First-principles data

isolated Ag adatom at the A-type step (square microfacet) of Re(0001)
functional: transition-state theory on r2SCAN+rVV10
remark: this method missed its lab check on barriers
rate per path of hopping along the step's foot (25 °C): 3.4e+06 s⁻¹
rate per path of hopping along the step's foot (100 °C): 5.4e+07 s⁻¹
rate per path of hopping along the step's foot (250 °C): 1.3e+09 s⁻¹
rate per path of hopping along the step's foot (400 °C): 7.3e+09 s⁻¹